{"formula": "YPdZnGe2", "sg": "I-4m2", "case": "neutral Ge-on-Pd antisite, 25-atom cell", "xc": "r²SCAN+D3(BJ)", "density of states within about 0.4 eV of the Fermi level [states/eV per atom]": 0.316}
{"formula": "strontium zinc silicide (SrZnSi)", "sg": "P6_3/mmc, hexagonal", "case": "Ge on the Si site (Ge_Si), 1 in 8", "xc": "r2SCAN", "density of states within about 0.4 eV of the Fermi level [states/eV per atom]": 0.218}
{"formula": "MgTi5Ni6 intermetallic", "sg": "C2/m, monoclinic", "case": "neutral Ti monovacancy (V_Ti) (site 1 of 3), 24-atom cell", "xc": "r2SCAN", "density of states within about 0.4 eV of the Fermi level [states/eV per atom]": 0.820}
{"formula": "MoPtNi2 intermetallic", "sg": "Pnma, orthorhombic", "case": "neutral Mo antisite on the Ni site (Mo_Ni) (site 2 of 2), 32-atom cell", "xc": "HSE06", "density of states within about 0.4 eV of the Fermi level [states/eV per atom]": 0.493}
{"formula": "BaPdP", "sg": "P-6m2", "case": "neutral Ba-on-Pd antisite, 24-atom cell", "xc": "HSE06", "remark": "doubtful", "density of states within about 0.4 eV of the Fermi level [states/eV per atom]": 0.281}
{"formula": "Ti2MnIn intermetallic", "sg": "P4/mmm, tetragonal", "xc": "HSE06", "density of states within about 0.4 eV of the Fermi level [states/eV per atom]": 0.360}
{"formula": "Ca3Au9Sn2 intermetallic", "sg": "C2/m, monoclinic", "xc": "r²SCAN+SOC", "density of states within about 0.4 eV of the Fermi level [states/eV per atom]": 0.361}
{"formula": "WVS4", "sg": "Pmma", "xc": "LDA", "density of states within about 0.4 eV of the Fermi level [states/eV per atom]": 0.506}
{"formula": "Y2ScGa9 intermetallic", "sg": "P4/mmm, tetragonal", "xc": "PBEsol", "density of states within about 0.4 eV of the Fermi level [states/eV per atom]": 0.370}
{"formula": "CoPtNi2Al4 intermetallic", "sg": "I4/mmm, tetragonal", "case": "In on the Al site (In_Al), 1 in 16", "xc": "PBEsol", "density of states within about 0.4 eV of the Fermi level [states/eV per atom]": 0.504, "spin polarisation near the Fermi level [%]": -12.25, "net spin moment of the cell [μB]": 3.293, "largest spin moment on one atom [μB]": 0.725}
{"formula": "Y2NiGe3", "sg": "P6/mmm", "case": "neutral Ni vacancy, 24-atom cell", "xc": "HISS", "density of states within about 0.4 eV of the Fermi level [states/eV per atom]": 0.269}
{"formula": "lanthanum palladium silicide (LaPd6Si4)", "sg": "P-6m2, hexagonal", "case": "Bi on the Si site (Bi_Si) (9-fold site), 1 in 12", "xc": "optB86b-vdW", "density of states within about 0.4 eV of the Fermi level [states/eV per atom]": 0.464}